Crystal, System, Functional, Remark, K conduction valley energy referenced to the CBM in the undoped host [eV], "Δ energy of the K conduction valley above the CBM, doped vs. undoped [eV]"
S-site-doped 2H-MoS2 (P63/mmc) with an atomic ratio Cl/(S + Cl) of 1% (3.7×10²⁰ cm⁻³), "bulk layered crystal, periodic array of neutral dopants, at the undoped r2SCAN+rVV10 lattice, site symmetry m, no spin-orbit coupling", LAK on r2SCAN+rVV10 geometries, "not checked against measurements; another form is close in energy, and other methods may prefer it", 0.038, 0.003